First-principles data

Crystal & Space group & Theory & Result \\
\hline
orthorhombic TiNb$_{2}$Mo & No. 71 & r2SCAN meta-GGA & near-Fermi-level density of states (DOS, window half-width ≈ 0.2 eV) 1.131 states/eV per atom; mean carrier speed at the Fermi energy 3.940 10⁵ m/s \\
hexagonal BaZrAs$_{2}$ & No. 194 & vdW-DF2 & near-Fermi-level density of states (DOS, window half-width ≈ 0.2 eV) 0.184 states/eV per atom \\
Hf3Ga3Al2 & Pmmm & DFT (PBEsol) & near-Fermi-level density of states (DOS, window half-width ≈ 0.2 eV) 0.471 states/eV per atom; G$_{H}$ 69.96 GPa; Young's modulus (Voigt–Reuss–Hill average) 174.1 GPa; isotropic Poisson ratio (VRH) 0.244; longitudinal acoustic velocity (polycrystalline average) 4.651 km/s; transverse sound velocity v$_{t}$ of the polycrystalline aggregate 2.706 km/s \\
NbRh2 & I4/mmm & DFT (PBEsol) & near-Fermi-level density of states (DOS, window half-width ≈ 0.2 eV) 1.062 states/eV per atom; mean carrier speed at the Fermi energy 4.507 10⁵ m/s; G$_{H}$ 92.27 GPa; Young's modulus (Voigt–Reuss–Hill average) 246.3 GPa; c$_{11}$ 408.9 GPa; c$_{12}$ 128.0 GPa \\